DFT results

- YZn2AlGa (P4/nmm): PET-OMat-S (machine-learned potential) E − E(Pma2 ordering) -27.60 meV/atom